Computed values

Q: What does r²SCAN-D4/SMD//B3LYP-D4 give for aqueous-phase silicon–oxygen bond scission by F⁻ in silicon oxynitride modeled as the Si(NHSiH$_{3}$)$_{2}$(OH)-OSiH$_{3}$ cluster (associative attack at 1 molar etchant, with 3 more water molecules included explicitly) (remark: this method missed its lab check)?
A: The activation free energy at 25 °C (largest rise from the reactants or any earlier minimum) is 57.6 kJ/mol and the decadic logarithm of the Eyring–Polanyi rate per bond in s⁻¹ at 25 °C with etchant at 1 mol dm⁻³ is 2.7.